Q: What does a mean-field microkinetic model on optB88-vdW//rev-vdW-DF2 (worse than guessing on published processes) give for thermal ALD of CoSi2 on Si-terminated CoSi2(111) from Co(EtCp)2, then SiH3CH3 (doses: 10 Pa for 2 s then 100 Pa for 10 s, with 5 s purges) (remark: this model missed its lab check; growth from the precursor alone may be false; the model has no sink for the precursor's carbon, so any that stays limits growth; no growth of CoSi2, with solid C favoured; that may be false, as this functional puts deposition too far uphill)?
A: The net Co gain per ALD cycle at a substrate temperature of 200 °C is 0.00 atoms/nm² and the net Si gain per ALD cycle at a substrate temperature of 200 °C is 0.00 atoms/nm².

Q: What does a mean-field microkinetic model on optB88-vdW//rev-vdW-DF2 (worse than guessing on published processes) give for thermal ALD of CoSi on the cobalt/silicon-terminated (100) face of CoSi with Co(acac)3 in the first half-cycle and SiH3Cl in the second (doses: 10 Pa for 2 s then 100 Pa for 10 s, with 5 s purges, acac: acetylacetonate) (remark: this model missed its lab check; the model has no sink for the precursor's carbon, so any that stays limits growth; no growth of CoSi, with solid SiO2 favoured; that may be false, as this functional puts deposition too far uphill; not yet steady)?
A: The net Co gain per ALD cycle at a substrate temperature of 100 °C is 0.00 atoms/nm², the net Si gain per ALD cycle at a substrate temperature of 100 °C is 0.00 atoms/nm², the net Co gain per ALD cycle at a substrate temperature of 200 °C is 0.00 atoms/nm² and the net Si gain per ALD cycle at a substrate temperature of 200 °C is 0.00 atoms/nm².